According to r²SCAN, Ga5Al7(1 0 0) (C2/m, #12) (13.1 Å thick film) has a mean distance to the nearest neighbour of 2.801 Å, a distance between the film's outermost nuclei of 11.63 Å and a shortest distance between two atoms of 2.768 Å. At the HISS level, the (100) surface of VMo4 (C2/m) (12.6 Å film) shows a computed band gap of 0.00 eV.